| Crystal | Case | Functional | Remark | Result |
|---|---|---|---|---|
| isolated neutral Ni–Sr atom pair | lowest state found, impact parameter b = 0, vs. Ecm | scalar-relativistic CCSD(T) | not checked against measurements | minimum interatomic separation R_min in a collision at 1 eV 1.767 Å; minimum interatomic separation R_min in a collision at 3 eV 1.646 Å; minimum interatomic separation R_min in a collision at 10 eV 1.459 Å; minimum interatomic separation R_min in a collision at 30 eV 1.254 Å; minimum interatomic separation R_min in a collision at 100 eV 1.009 Å; minimum interatomic separation R_min in a collision at 300 eV 0.801 Å |
| [VO(OH)(H2O)4]⁺ dissolved in water | spin-1/2 octahedral complex | ωB97M-V/SMD//B3LYP-D4 with 12 explicit outer waters | - | average total IAO charge on the outer-sphere water molecules 0.35 e |